DFT results

## In3P2Sb in P3m1, (11-20) surface, film 4.3 angstroms in thickness
PBEsol results
average nearest-neighbour interatomic distance: 2.539 Å
geometric slab thickness excluding atomic radii: 3.246 Å
minimum distance between any two atoms: 2.485 Å

## Zn2As3I in C2/c, (001) surface, 3.9 Å film
PBE results
average nearest-neighbour interatomic distance: 2.574 Å
geometric slab thickness excluding atomic radii: 2.646 Å
minimum distance between any two atoms: 2.500 Å

## rutile-type zirconium oxide in P42/mnm, (100) surface, film 4.9 angstroms in thickness
PBE results
average nearest-neighbour interatomic distance: 1.977 Å
geometric slab thickness excluding atomic radii: 4.367 Å
minimum distance between any two atoms: 1.968 Å

## LiFeAs (lithium iron arsenide) in P4/nmm, (100) surface, film 7.6 angstroms in thickness
PBE results
average nearest-neighbour interatomic distance: 2.411 Å
geometric slab thickness excluding atomic radii: 5.878 Å
minimum distance between any two atoms: 2.311 Å

## silver indium bismuth oxide Ag3In2BiO6 in C2/m, (010) surface, film 10.2 angstroms in thickness
PBEsol results
average nearest-neighbour interatomic distance: 2.078 Å
geometric slab thickness excluding atomic radii: 8.617 Å
minimum distance between any two atoms: 2.015 Å

## Ni2PI in Pmn21, (100) surface, film 3.5 angstroms in thickness
PBE results
average nearest-neighbour interatomic distance: 2.172 Å
geometric slab thickness excluding atomic radii: 3.333 Å
minimum distance between any two atoms: 2.071 Å

## HfGeO4 (hafnium germanate) in Cmmm, (100) surface, film 6.5 angstroms in thickness
PBEsol results
average nearest-neighbour interatomic distance: 1.881 Å
geometric slab thickness excluding atomic radii: 6.247 Å
minimum distance between any two atoms: 1.761 Å

## platinum telluride PtTe in R-3m, (10-11) surface, film 13.5 angstroms in thickness
PBEsol results
average nearest-neighbour interatomic distance: 2.570 Å
geometric slab thickness excluding atomic radii: 13.99 Å
minimum distance between any two atoms: 2.556 Å

## ZnSnSb2 (zinc tin antimonide) in I-42d, (110) surface, film 8.9 angstroms in thickness
PBEsol results
average nearest-neighbour interatomic distance: 2.669 Å
geometric slab thickness excluding atomic radii: 7.278 Å
minimum distance between any two atoms: 2.600 Å

## In2O3 (indium sesquioxide) in C2/m, (100) surface, film 19.3 angstroms in thickness
PBE results
average nearest-neighbour interatomic distance: 2.089 Å
geometric slab thickness excluding atomic radii: 17.27 Å
minimum distance between any two atoms: 2.062 Å

## wurtzite aluminium nitride, (10-10) surface, film 10.8 angstroms in thickness
PBE results
average nearest-neighbour interatomic distance: 1.848 Å
geometric slab thickness excluding atomic radii: 8.934 Å
minimum distance between any two atoms: 1.775 Å

## wurtzite ZnTe in P63mc, (10-10) surface, 3.7 Å film
PBEsol results
average nearest-neighbour interatomic distance: 2.564 Å
geometric slab thickness excluding atomic radii: 1.871 Å
minimum distance between any two atoms: 2.564 Å

## Ru-Ni-Al compound RuNiAl2 in P4/mmm, (110) surface, film 6.4 angstroms in thickness
PBE results
average nearest-neighbour interatomic distance: 2.518 Å
geometric slab thickness excluding atomic radii: 4.271 Å
minimum distance between any two atoms: 2.446 Å

## ordered Sc0.75Al0.25N in C2/m, (010) surface, film 7.7 angstroms in thickness
PBEsol results
average nearest-neighbour interatomic distance: 2.037 Å
geometric slab thickness excluding atomic radii: 6.127 Å
minimum distance between any two atoms: 1.878 Å

## SiO2 (silicon dioxide) in Cc, (010) surface, film 13.2 angstroms in thickness
PBE results
average nearest-neighbour interatomic distance: 1.592 Å
geometric slab thickness excluding atomic radii: 12.09 Å
minimum distance between any two atoms: 1.536 Å

## ordered NiSi0.5Ge0.5 in Pmc21, (110) surface, film 8.7 angstroms in thickness
PBEsol results
average nearest-neighbour interatomic distance: 2.278 Å
geometric slab thickness excluding atomic radii: 7.752 Å
minimum distance between any two atoms: 2.246 Å

## titanium niobium aluminum carbide TiNbAlC in P-6m2, (11-20) surface, film 6.1 angstroms in thickness
PBEsol results
average nearest-neighbour interatomic distance: 2.215 Å
geometric slab thickness excluding atomic radii: 4.526 Å
minimum distance between any two atoms: 1.998 Å

## In-Al compound In6Al in C2/m, (001) surface, film 9.4 angstroms in thickness
PBE results
average nearest-neighbour interatomic distance: 3.178 Å
geometric slab thickness excluding atomic radii: 7.963 Å
minimum distance between any two atoms: 3.132 Å

## ordered PtGe0.5Si0.5 in Pmc21, (010) surface, film 6.1 angstroms in thickness
PBE results
average nearest-neighbour interatomic distance: 2.387 Å
geometric slab thickness excluding atomic radii: 4.515 Å
minimum distance between any two atoms: 2.330 Å

## CsCl-type ruthenium monosilicide in Pm-3m, (110) surface, film 16.5 angstroms in thickness
PBEsol results
average nearest-neighbour interatomic distance: 2.481 Å
geometric slab thickness excluding atomic radii: 14.53 Å
minimum distance between any two atoms: 2.420 Å

## AgCu in P3m1, (11-20) surface, 4.1 Å film
PBEsol results
average nearest-neighbour interatomic distance: 2.518 Å
geometric slab thickness excluding atomic radii: 2.828 Å
minimum distance between any two atoms: 2.322 Å

## face-centered cubic nickel, (110) surface, film 8.6 angstroms in thickness
PBEsol results
average nearest-neighbour interatomic distance: 2.384 Å
geometric slab thickness excluding atomic radii: 7.163 Å
minimum distance between any two atoms: 2.367 Å

## wurtzite cadmium(II) sulfide, (11-20) surface, film 12.4 angstroms in thickness
PBEsol results
average nearest-neighbour interatomic distance: 2.485 Å
geometric slab thickness excluding atomic radii: 10.64 Å
minimum distance between any two atoms: 2.441 Å

## ZrSn2S6 in C2/m, sheet, 2 layers
r²SCAN+D3(BJ) results
average nearest-neighbour interatomic distance: 2.560 Å
thickness between the outermost atoms: 8.917 Å
mean interlayer spacing ⟨d⟩: 5.968 Å